First-principles data

When VF5 (I4) is calculated with HSE06 hybrid DFT, the computed band gap is 5.24 eV.
We ran RPBE on SnThGe (Cmcm) (remark: −0.14 eV on another face) and found that its adsorption energy of H by RPBE is 0.21 eV.
We ran r2SCAN meta-GGA on Ga12O17 (P63mc) and found that its volume is 12.1 Å³/atom.
When a neutral S vacancy in Th₂NiS₄ (P2₁) (S-rich growth conditions) is calculated with r2SCAN meta-GGA, the defect formation energy is 3.64 eV.